| crystal | space group | case | experiment | functional | remark | result |
|---|---|---|---|---|---|---|
| InGaZnO₄ | P2/m, no. 10 | point defect Fᵢ, Cs-symmetry configuration with q = -1, row-wise Ga–Zn order | - | PBEsol at r2SCAN's lattice | - | bond length F-Ga (at the defect) 1.974 Å |
| pristine p(2×2)-reconstructed Ge(100) with buckled dimers | - | Cl atom (in Cl3Hf; bonded to Hf; Cl-Hf 2.30 Å) of the adsorbed product of the step HfCl4 → HfCl3* + Cl*, surface coverage 0.78 nm⁻² | - | r2SCAN ΔSCF on r2SCAN+rVV10 geometries | not checked against measurements; the product may have lower forms; less sure, as electrons probably drifted into a level that the hole pulls down | core-level Cl 2p3/2 binding-energy shift (relative to Cl bonded to Hf in gaseous HfCl4) -1.81 eV; final-state (screening) part of the Cl 2p3/2 shift (relative to Cl bonded to Hf in gaseous HfCl4) -1.94 eV |
| intermediate of the gas-phase oxidative addition Rh(acac) + H2 → RhH2(acac) | - | triplet, with both the old and the new bonds; acac: acetylacetonate | - | ωB97X-D3(BJ) | a ground state's spin is unsure | entropy at 298 K and 1 bar relative to the separated reactants -108.3 J/(mol K) |
| dissociative ionization of gaseous LaCl₂Br into LaClBr + Cl⁺ + 2 e⁻ by electron impact | - | - | - | r2SCAN-D4//ωB97X-D3(BJ) | not checked against measurements | thermochemical threshold energy at 0 K 18.31 eV |
| clean alpha-Al₂O₃ (0001) | - | ordered monolayer of the amine C10H6F17N (R-NH2 → RNH2*, R = 1H,1H,2H,2H-perfluorodecyl), areal density 2.56 nm⁻², 1-molecule supercell | - | optB88-vdW on rev-vdW-DF2 geometries | this kind of calculation missed its lab check; such changes were mostly too negative | change in work function on coating (the step in the vacuum level, with no band bending) -2.05 eV |
| amorphous In-Zn oxide (In:Zn = 2:1) | - | O atom (neighbours Zn at 1.95 Å (which has 4 O), In at 2.10 Å (6 O), In at 2.14 Å (6 O); H at 2.27 Å; 2.27 Å from the defect) at interstitial H (charge 0; as H on metal; nearest metals Zn at 1.8 Å, Zn at 1.9 Å, Zn at 2.4 Å, In at 2.6 Å and In at 2.9 Å) | - | LAK on r2SCAN geometries | a learned potential made the glass; the structure isn't a minimum in HSE06; this form is never the stable one in HSE06 | net s spin on the atom (in its PAW sphere) 0.006 electrons; net p spin on the atom (in its PAW sphere) 0.168 electrons |
| dissociation of adsorbed Si₂H₆ into 2 adsorbed SiH₃ on Ru(0001) at an O precoverage of 11.8 nm⁻² | - | in-plane cell area 1.02 nm² | - | optB88-vdW//rev-vdW-DF2 | not checked against measurements; it may split as it lands | reaction energy (each species adsorbed separately) -0.94 eV |
| ZrSi₂ | Cmcm, no. 63 | (110) surface plane, outer planes as cut: Si/Si/Si/Si at depths of 0.0/0.7/1.1/1.8 Å, axes: 3.7 × 14.8 × 3.7 Å | ZrSi2 (Cmcm): work function = 3.95 eV | rev-vdW-DF2 | not checked against measurements | work function 4.99 eV |
| gaseous AlF2(NH2) | - | name: amidodifluoroaluminium | - | ωB97M-V//ωB97X-D3(BJ) | - | change in the cation's energy on relaxing from the neutral's geometry -0.56 eV |
| Ta in place of one Ir atom 2.2 Å below the Ir(111) surface | - | - | - | rev-vdW-DF2 | - | height of Ta above the clean surface's top atoms -2.11 Å; displacement of Ta from the lattice site 0.08 Å; distance from Ta to the nearest Ir 2.66 Å; Bader charge of Ta 1.62 e; largest displacement of a host atom 0.05 Å |
| tellurium-doped Si₃Ge (P-4m2) with [Te_Si] = 1.5×10²¹ cm⁻³ (4.17% of that sublattice) | - | ordered alloy, periodic array of neutral dopants, site beside 2 Si and 2 Ge, at the undoped r2SCAN lattice, site symmetry mm2, no spin-orbit coupling | - | TASK on r2SCAN geometries | the same calculation in HSE06 missed its lab check; another form is close in energy, and other methods may prefer it | calculated change in the band gap on doping (between the host-like band edges) 0.029 eV |
| Rh | Fm3̄m, no. 225 | type-B ledge (close-packed, with a triangular microfacet as its riser) on the (111)-oriented surface, stepped (553) face without reconstruction, monolayer steps, 10.0 Å terrace width, 11-coordinate Rh atom counting bonds up to 3.20 Å | - | DFT (PBEsol) | - | outward displacement from the bulk site (normal to the vicinal surface) 0.04 Å; mean change in its bond lengths from the bulk -0.2 %; centre of its occupied d states (relative to the Fermi level) -2.92 eV |
| the reaction HCN* → CN* + H* on Si-terminated NbSi2(10-12) | - | - | - | optB88-vdW//rev-vdW-DF2 | the same calculation in rev-vdW-DF2 missed its lab check; the surface itself rearranges; the barrier may be far too high, as the path may not begin at the reactant's lowest pose | activation barrier from the adsorbed reactant 1.18 eV; energy of the transition state relative to the gas-phase reactant -0.94 eV |
| gas-phase dissociative electron attachment e⁻ + ZrF(NMe2)2 → Zr(NMe2)2 + F⁻ | - | - | - | B2GP-PLYP-D3(BJ)//ωB97X-D3(BJ) | not checked against measurements; a ground state's spin is unsure | thermochemical threshold energy at 0 K 3.63 eV |
| hydroxylated α-cristobalite SiO₂(101) with 4.9 single silanols per nm² | - | reaction O-Ru(EtCp)* + H2O + H2O → O-Ru(OH)* + EtCpH + H2O (co-reactant's ligand exchange; following O-H* + Ru(EtCp)(dmpd) → O-Ru(EtCp)* + Hdmpd; the grafted Ru is bonded to one O and one OH of the surface; dmpd = 2,4-dimethylpentadienyl), A = 1.63 nm² per surface cell | - | HSE06-D3(BJ)//r2SCAN+rVV10 | r2SCAN+rVV10 missed its lab check on barriers; a lower path may exist; a spin crossing wasn't calculated | activation barrier (from the adsorbed state) 1.59 eV; transition-state energy (relative to the separated reactants) 0.01 eV |
| pristine TiN(100) | - | Cl atom (bonded to Ti, and to Ti of the surface; one of 4 alike) of intact adsorbed TiCl4, surface coverage 0.86 nm⁻² | - | PBEsol ΔSCF on r2SCAN+rVV10 geometries | not checked against measurements | core-level Cl 2p3/2 binding-energy shift (relative to Cl bonded to Ti in gaseous TiCl4, after adding the adsorbate-free surface's work function) -4.00 eV |
| β-phase Si₃N₄ (0001) surface with areal densities of 6.0 NH₂/nm² and 6.0 NH/nm² | - | band of the symmetric Si-C stretch of CH3 bonded to Si (mixed with the Si-N stretch of N bonded to two C and Si; one mode per cell) at the reacting site after the step N-H* + SiMe2(NMe2)2 → N-SiMe2(NMe2)* + HNMe2, in-plane cell area of 1.5 nm² | - | DFT (PBEsol) | the product may have lower forms | mean length of the stretching bonds 1.876 Å |
| hexagonal La2O3 | P-3m1 | N on O's site next to a vacancy of La, charge +2, on the O site with 4 La at 2.37 to 2.45 Å, atom: O with 3 La at 2.28 to 2.32 Å, 2.5 Å from the defect | - | DFT (r2SCAN) | - | Bader charge of O (ground state) -1.32 e; change in the Bader charge of O (from the perfect crystal) 0.04 e |
| the gas-phase dissociative electron attachment e⁻ + LaH(OMe)2 → La(OMe)2 + H⁻ | - | - | - | r2SCAN-D4//ωB97X-D3(BJ) | not checked against measurements | thermochemical threshold energy at 0 K 1.99 eV |
| an O vacancy with added H and F near the interface of amorphous HfO2 on amorphous In2O3 | - | 0.0 Å into the amorphous HfO2 from interface 1 | - | hybrid DFT (HSE06) | one site in one model | net spin moment (charge state +2) 0.00 μB |
| zinc-blende AlAs | F4̄3m, no. 216 | point defect Be_Al, in the q = -1 charge state | - | hybrid DFT (HSE06) | - | distance from Be to As (the 4 nearest As) 2.31 Å; stretching force constant between Be and As (the 4 nearest As) 3.5 eV/Å² |
| gas-phase reaction CH3NCH2 → CH2NCH2 + H | - | - | - | r2SCAN+rVV10//PBE0-D3(BJ) | not checked against measurements | reaction enthalpy at 298 K 339.8 kJ/mol |
| amorphous HfO₂ with 6.7 F/nm² | - | ligand transfer F* + Al(CH3)3 → CH3* + AlF(CH3)2, which hands CH3 to a top Hf atom (originally bonded to 5 F and 1 O), surface area of 1.19 nm² per cell | - | transition-state theory on r2SCAN+rVV10 | this method missed its lab check on barriers; a higher saddle may lie on the way; a lower path may exist; one patch of a glass that a learned potential made; the products lie above the transition state; the surface is metastable, as it has a lower form | log10 of the rate of crossing the barrier in s⁻¹ (from the gas at 1 Torr, per free site, 350 °C) 3.8; log10 of the rate constant of crossing the barrier in s⁻¹ (from the adsorbed state, 150 °C) 6.1; log10 of the rate constant of crossing the barrier in s⁻¹ (from the adsorbed state, 250 °C) 7.2; log10 of the rate constant of crossing the barrier in s⁻¹ (from the adsorbed state, 350 °C) 8.0 |
| PtAl | P2₁3, no. 198 | freestanding 0.84 nm (111) film, thickness: 12 atomic layers, surfaces: nonequivalent, top termination: Pt, cut 0.87 Å above the next Al layer | - | RPBE on rescaled r2SCAN geometries | this method missed its lab check on elements' work functions | work function (mean of the top and bottom faces) 4.53 eV |
| 180° wall between polar domains on the (213̄0) plane of wurtzite ZnO | - | kinked IDB*, kink spacing 2½ cells, migrating by kink motion, -4% biaxial strain perpendicular to the polar axis | - | r2SCAN+rVV10 | this method missed its lab check | expansion across the wall 10 pm |
| otherwise hydrogen-covered silicon (001)-(2×1) surface with SB steps in the rebonded configuration | - | reaction Si3H8(g) → Si3H7* + H* (dissociative adsorption) at two neighbouring rebonded atoms at a step's foot (bare Si and bare Si), A = 4.73 nm² per surface cell | - | r2SCAN+rVV10 | this method missed its lab check on barriers; no saddle was found | activation barrier (from the start of the path) 0.00 eV |
| polar orthorhombic (Pca21) ZrO2 with Mo on 12.5% of the cation sites and compensating vacancies on 6.25% of the cation sites | - | stress-free, one quasi-random Zr26Mo4O64 cell, uniform polarization reversal with the polar and spacer layers swapping roles | - | r2SCAN+rVV10 | the band's highest image may be no saddle | volume per cation site (at the transition state) 35.36 Å³; calculated band gap (at the transition state) 2.73 eV |
| gas-phase dissociative ionization e⁻ + PhNO2 → Ph + NO2⁺ + 2 e⁻ | - | parent molecule: nitrobenzene | - | ωB97M-V//ωB97X-D3(BJ) | - | thermochemical threshold energy at 0 K 12.82 eV |
| a free-standing (111) film of 2 cation layers cut from polar orthorhombic (Pca21) Hf0.5Zr0.5O2 | - | polar axis c, Hf and Zr in alternate planes, with 4 H2O taken up on each face and 1 × (H⁺ taken off on the positive face and H⁺ added on the negative face) per 45 Å² cell | - | r2SCAN+rVV10 | not checked against measurements | surface energy (mean of both faces, relative to the crystal and free H2O at 0 K) -0.28 J/m²; energy relative to the bulk monoclinic (P21/c) phase and free H2O at 0 K -158.7 meV per cation; energy of the crystal that it was cut from relative to the bulk monoclinic (P21/c) phase 38.7 meV per cation; energy change from the bare film (per cell, taking up H2O, negative if favorable) -10.247 eV |
| gas-phase reaction TaF4(NEtMe) → TaHF4 + MeN=CHMe | - | - | - | transition-state theory on PBE0-D3(BJ) | not checked against measurements; the saddle lies below the separated products | log10 of the high-pressure rate constant in s⁻¹ (200 °C) -6.3; log10 of the high-pressure rate constant in s⁻¹ (300 °C) -2.9; log10 of the high-pressure rate constant in s⁻¹ (400 °C) -0.5 |
| amorphous oxide with a metal composition of In:Ga:Zn = 1:2:1 | - | O atom (bonded to 2 In and 1 Ga at 1.81 to 2.11 Å) (the higher in coupling of 2 such), defect-free, melt-quenched sample 2 | - | DFT (r2SCAN) | such values missed their lab check; a learned potential made the glass | quadrupole coupling C_Q of ¹⁷O 5.50 MHz; field-gradient asymmetry η 0.59 |
| peroxide defect formed by hole self-trapping (charge state +2) in a-Ga₂O₃ | - | within a few Å of an O atom contributing to the VBM, initially threefold coordinated by Ga (1.80, 1.87, 2.13 Å), electron chemical potential at the CBM, perfect film as reference | - | DD-PBE0 | a learned potential made the glass; not checked against measurements, and a related check on crystals missed; one site in one model | formation energy (charge +2) 6.48 eV |